Simulation summary

crystal, symmetry, functional, bare plasma frequency ω_pl [eV], "v_F,rms [×10⁵ m/s]", electrical resistivity times electron MFP [×10⁻¹⁶ Ω m²], lowest Drude plasma frequency [eV], maximum Drude plasma frequency [eV], resistivity scaling figure of merit ρλ for the best axis [×10⁻¹⁶ Ω m²]
Nb5W4, I4/mmm, r2SCAN, 6.42, 6.28, 8.05, 5.86, 7.40, 6.12